## Fe4 Pt1 Zr1 (F-43m)
DFT (r2SCAN) results
mass density: 10.21 g/cm3
cohesion energy: 5.29 eV/atom
N(E_F): 0.929 per eV per atom

## Eu1 Pd1 Sn2 (Cmcm)
DFT (r2SCAN) results
mass density: 8.51 g/cm3
energy above the convex hull of competing phases: -26 meV per atom
cohesion energy: 3.93 eV/atom
N(E_F): 0.45 per eV per atom

## Th2OSe3 (P-3m1)
r²SCAN+rVV10 results
mass density: 7.06 g/cm3
energy above the convex hull of competing phases: 215 meV per atom
cohesion energy: 6.38 eV/atom

## Rh1 Sb1 Tb1 (P63mc)
DFT (r2SCAN) results
mass density: 9.82 g/cm3
N(E_F): 0.637 per eV per atom

## Sr(ClO4)2 (Fddd)
DFT (r2SCAN) results
mass density: 3.41 g/cm3
energy above the convex hull of competing phases: 97 meV per atom
cohesion energy: 3.17 eV/atom
observed: Sr(ClO4)2 (phase not stated): density = 2.973 g/cm³

## Br6 K2 Mn1 (Fm-3m)
r²SCAN+U results
mass density: 3.70 g/cm3
energy above the convex hull of competing phases: 50 meV per atom

## B4 Os2 Ta5 (Immm)
DFT (PBE) results
mass density: 15.99 g/cm3
energy above the convex hull of competing phases: 28 meV per atom
cohesion energy: 8.13 eV/atom
N(E_F): 0.46 per eV per atom

## Al3 Be1 Hf2 (R-3m)
DFT (r2SCAN) results
mass density: 7.70 g/cm3
energy above the convex hull of competing phases: -4 meV per atom
cohesion energy: 5.00 eV/atom
N(E_F): 0.31 per eV per atom

## ScCr2F7 (C2/m)
r²SCAN+U results
mass density: 3.38 g/cm3
energy above the convex hull of competing phases: 41 meV per atom

## B1 Cu1 F1 Ni1 O3 (Pc)
r²SCAN+U results
mass density: 4.93 g/cm3

## Ga6 Li11 Sr2 (R-3m)
DFT (r2SCAN) results
mass density: 3.07 g/cm3
energy above the convex hull of competing phases: 48 meV per atom
cohesion energy: 2.27 eV/atom
N(E_F): 0.33 per eV per atom

## Li3 Sc1 Zn4 (I-42d)
DFT (r2SCAN) results
mass density: 4.53 g/cm3
energy above the convex hull of competing phases: 26 meV per atom
cohesion energy: 2.06 eV/atom
N(E_F): 0.38 per eV per atom

## Co2 Ge3 Mn4 (Ima2)
DFT (r2SCAN) results
mass density: 7.49 g/cm3
energy above the convex hull of competing phases: 18 meV per atom
cohesion energy: 3.99 eV/atom
N(E_F): 0.36 per eV per atom

## SrMnHf2O6 (Pmc21)
r²SCAN+U results
mass density: 7.55 g/cm3
energy above the convex hull of competing phases: 46 meV per atom

## Cu1 Mn1 Mo1 O5 (C2/c)
r²SCAN+U results
mass density: 4.67 g/cm3

## MgB2 (I41/amd)
DFT (r2SCAN) results
mass density: 2.72 g/cm3
energy above the convex hull of competing phases: 147 meV per atom
cohesion energy: 4.73 eV/atom
N(E_F): 0.17 per eV per atom
observed: MgB2 (P6/mmm): density = 2.57 g/cm³, cohesive energy = 323.3 kcal/mol (derived from formation enthalpy at 298 K)

## C1 Lu2 Se1 (P63/mmc)
r²SCAN+rVV10 results
mass density: 9.97 g/cm3
cohesion energy: 6.33 eV/atom
N(E_F): 0.03 per eV per atom

## Heusler Rh2MnGe
r²SCAN+rVV10 results
mass density: 10.17 g/cm3
energy above the convex hull of competing phases: -20 meV per atom
cohesion energy: 5.39 eV/atom
N(E_F): 0.28 per eV per atom

## Cu1 Ge4 Mn2 Nd2 (C222)
DFT (r2SCAN) results
mass density: 6.87 g/cm3
N(E_F): 0.378 per eV per atom

## LiMg2Ni3 (R-3m)
DFT (PBE) results
mass density: 4.72 g/cm3
energy above the convex hull of competing phases: 20 meV per atom
cohesion energy: 3.30 eV/atom
N(E_F): 0.61 per eV per atom

## Rh1 Si3 Y4 (C2/m)
DFT (r2SCAN) results
mass density: 5.12 g/cm3
energy above the convex hull of competing phases: 95 meV per atom
cohesion energy: 5.32 eV/atom
N(E_F): 0.39 per eV per atom

## Au1 I2 Na1 (P-42m)
r²SCAN+rVV10 results
mass density: 5.23 g/cm3
energy above the convex hull of competing phases: 76 meV per atom
cohesion energy: 2.64 eV/atom

## (C2H8N)2(Br2)Br2 (Pmna)
r²SCAN+rVV10 results
mass density: 2.26 g/cm3
energy above the convex hull of competing phases: 81 meV per atom
cohesion energy: 3.53 eV/atom

## Ca2 Cr1 O6 Os1 (R3)
DFT (r2SCAN) results
mass density: 5.65 g/cm3
energy above the convex hull of competing phases: 93 meV per atom
cohesion energy: 5.63 eV/atom